1. Na1 Nb1 S3 (space group Amm2, No. 38): DFT-r2SCAN me* 0.47 m₀
2. Li2 Se1 Ta2 Te3 (space group P3m1, No. 156), P = 1 GPa: DFT-r2SCAN me* 0.46 m₀